{"compound": "VGaNa₄N₄", "space_group": "P2₁2₁2", "method": "DFT (r2SCAN)", "mass density [g/cc]": 3.30, "signed distance to the hull of all other phases (positive above) [meV/atom]": 4, "cohesive energy per atom [eV/atom]": 3.64}
{"compound": "Rh₂AcGe₂", "space_group": "I4/mmm", "system": "without spin polarization", "method": "DFT (r2SCAN)", "mass density [g/cc]": 9.71, "cohesive energy per atom [eV/atom]": 5.33, "DOS at EF [per eV per atom]": 0.466}
{"compound": "AlTi₅Sb₃", "space_group": "Cmcm", "method": "DFT (r2SCAN)", "mass density [g/cc]": 6.30, "signed distance to the hull of all other phases (positive above) [meV/atom]": 108, "cohesive energy per atom [eV/atom]": 4.30, "DOS at EF [per eV per atom]": 0.53}
{"compound": "TaMgAs₂", "space_group": "P6₃/mmc", "method": "DFT (r2SCAN)", "mass density [g/cc]": 7.79, "signed distance to the hull of all other phases (positive above) [meV/atom]": 107, "cohesive energy per atom [eV/atom]": 4.40, "DOS at EF [per eV per atom]": 0.61}
{"compound": "Co₂MnTa", "space_group": "Fm3̄m", "method": "DFT (r2SCAN)", "mass density [g/cc]": 11.17, "signed distance to the hull of all other phases (positive above) [meV/atom]": -88, "cohesive energy per atom [eV/atom]": 5.42, "DOS at EF [per eV per atom]": 0.49}
{"compound": "Zr₅Sc₂CsN₈", "space_group": "P6̄m2", "method": "r2SCAN+rVV10", "mass density [g/cc]": 6.28, "cohesive energy per atom [eV/atom]": 6.73, "DOS at EF [per eV per atom]": 0.131}
{"compound": "Ag₂CaTe₂", "space_group": "P3̄m1", "method": "r2SCAN+rVV10", "mass density [g/cc]": 6.26, "signed distance to the hull of all other phases (positive above) [meV/atom]": 23, "cohesive energy per atom [eV/atom]": 3.49}
{"compound": "Y7Cu16TaO32", "space_group": "C2", "method": "r2SCAN+U", "mass density [g/cc]": 6.45, "signed distance to the hull of all other phases (positive above) [meV/atom]": 22}
{"compound": "Zr₇Sr₁₆TeO₃₂", "space_group": "P1", "method": "r2SCAN0", "mass density [g/cc]": 5.19, "signed distance to the hull of all other phases (positive above) [meV/atom]": 64}
{"compound": "Au₂MoNb₂", "space_group": "I4/mmm", "method": "optB86b-vdW", "mass density [g/cc]": 13.16, "signed distance to the hull of all other phases (positive above) [meV/atom]": -15, "DOS at EF [per eV per atom]": 0.56}
{"compound": "magnesium pyrosulfate", "space_group": "Cc", "system": "without spin polarization", "method": "DFT (r2SCAN)", "mass density [g/cc]": 2.59, "cohesive energy per atom [eV/atom]": 4.53}
{"compound": "RuSeS", "space_group": "P2₁3", "method": "DFT (r2SCAN)", "mass density [g/cc]": 7.21, "signed distance to the hull of all other phases (positive above) [meV/atom]": 18, "cohesive energy per atom [eV/atom]": 4.51}
{"compound": "Pd₁₅RhY₄", "space_group": "P4/mmm", "method": "DFT (r2SCAN)", "mass density [g/cc]": 10.23, "signed distance to the hull of all other phases (positive above) [meV/atom]": 43, "cohesive energy per atom [eV/atom]": 4.84, "DOS at EF [per eV per atom]": 0.62}
{"compound": "lead dioxide", "space_group": "P4/nmm", "method": "DFT (r2SCAN)", "mass density [g/cc]": 7.35, "signed distance to the hull of all other phases (positive above) [meV/atom]": 492, "cohesive energy per atom [eV/atom]": 3.30, "measured": "PbO2 (P42/mnm): cohesive energy 970.7 kJ/mol, or 3.354 eV per atom (298.15 K, atomisation enthalpy at 298 K); PbO2 (β, P42/mnm): density 9.375 g/cm³ (single crystal)"}
{"compound": "AcNbO4", "space_group": "Cmc21", "method": "r2SCAN+rVV10", "mass density [g/cc]": 7.56, "cohesive energy per atom [eV/atom]": 7.13}
{"compound": "TiCs₂TeS₂", "space_group": "C2/m", "method": "DFT (r2SCAN)", "mass density [g/cc]": 3.54, "cohesive energy per atom [eV/atom]": 3.84}
{"compound": "CoMn₂Sb", "space_group": "P4/nmm", "method": "DFT (r2SCAN)", "mass density [g/cc]": 8.22, "signed distance to the hull of all other phases (positive above) [meV/atom]": 142, "cohesive energy per atom [eV/atom]": 3.49, "DOS at EF [per eV per atom]": 0.48}
{"compound": "full-Heusler SnMnRu₂", "method": "DFT (r2SCAN)", "mass density [g/cc]": 10.44, "signed distance to the hull of all other phases (positive above) [meV/atom]": -96, "cohesive energy per atom [eV/atom]": 4.99, "DOS at EF [per eV per atom]": 0.61}
{"compound": "Sc₂HfC₂Bi₂", "space_group": "R3̄m", "method": "r2SCAN+D4", "mass density [g/cc]": 8.54, "signed distance to the hull of all other phases (positive above) [meV/atom]": 72, "DOS at EF [per eV per atom]": 0.22}
{"compound": "Mo₃ZrN₆", "space_group": "P6₃/mcm", "method": "DFT (r2SCAN)", "mass density [g/cc]": 7.38, "signed distance to the hull of all other phases (positive above) [meV/atom]": 67, "cohesive energy per atom [eV/atom]": 5.88, "DOS at EF [per eV per atom]": 0.38}
{"compound": "Hf6C2N5", "space_group": "R-3m", "method": "DFT (r2SCAN)", "mass density [g/cc]": 12.17, "signed distance to the hull of all other phases (positive above) [meV/atom]": 237, "cohesive energy per atom [eV/atom]": 7.44, "DOS at EF [per eV per atom]": 0.16}
{"compound": "tin(IV) fluoride", "space_group": "I4/mmm", "method": "r2SCAN+rVV10", "mass density [g/cc]": 5.11, "signed distance to the hull of all other phases (positive above) [meV/atom]": -539, "cohesive energy per atom [eV/atom]": 4.08, "measured": "density 4.78 g/cm³ (292 K), cohesive energy 3.69 eV per atom (heats of formation)"}
{"compound": "Ga₂Ir₂Si", "space_group": "Pbcn", "method": "DFT (r2SCAN)", "mass density [g/cc]": 12.30, "cohesive energy per atom [eV/atom]": 5.49, "DOS at EF [per eV per atom]": 0.027}
{"compound": "Ga₇Ir₃Ta₂₀", "space_group": "Pm", "method": "DFT (r2SCAN)", "mass density [g/cc]": 15.57, "cohesive energy per atom [eV/atom]": 7.04, "DOS at EF [per eV per atom]": 0.78}
{"compound": "Sc2Mo3O12", "space_group": "Pbcn", "method": "DFT (r2SCAN)", "mass density [g/cc]": 3.07, "signed distance to the hull of all other phases (positive above) [meV/atom]": -66, "cohesive energy per atom [eV/atom]": 6.12}
{"compound": "LaKGeO₄", "space_group": "Pnma", "method": "r2SCAN+rVV10", "mass density [g/cc]": 4.44, "signed distance to the hull of all other phases (positive above) [meV/atom]": 0, "cohesive energy per atom [eV/atom]": 5.58}
{"compound": "ZnPd₂Si", "space_group": "P2₁", "method": "DFT (r2SCAN)", "mass density [g/cc]": 9.08, "signed distance to the hull of all other phases (positive above) [meV/atom]": 14, "cohesive energy per atom [eV/atom]": 4.12, "DOS at EF [per eV per atom]": 0.30}
{"compound": "HfBaN₂", "space_group": "P6₃/mmc", "method": "r2SCAN+rVV10", "mass density [g/cc]": 9.34, "signed distance to the hull of all other phases (positive above) [meV/atom]": 130, "cohesive energy per atom [eV/atom]": 6.14}
{"compound": "Ni₉Pa₂P", "space_group": "Immm", "method": "DFT (r2SCAN)", "mass density [g/cc]": 10.85, "signed distance to the hull of all other phases (positive above) [meV/atom]": -6, "cohesive energy per atom [eV/atom]": 5.33, "DOS at EF [per eV per atom]": 0.55}
{"compound": "PtLi", "space_group": "R3̄m", "method": "DFT (r2SCAN)", "mass density [g/cc]": 12.33, "signed distance to the hull of all other phases (positive above) [meV/atom]": -68, "cohesive energy per atom [eV/atom]": 4.27, "DOS at EF [per eV per atom]": 0.28}
{"compound": "SnTa₃₆Si₁₇C₁₈", "space_group": "P6̄m2", "method": "DFT (r2SCAN)", "mass density [g/cc]": 12.22, "signed distance to the hull of all other phases (positive above) [meV/atom]": 85, "cohesive energy per atom [eV/atom]": 7.58, "DOS at EF [per eV per atom]": 0.29}
{"compound": "Ta₂Al₂KRbO₆F₆", "space_group": "Imm2", "method": "DFT (r2SCAN)", "mass density [g/cc]": 4.79, "signed distance to the hull of all other phases (positive above) [meV/atom]": 31, "cohesive energy per atom [eV/atom]": 5.94}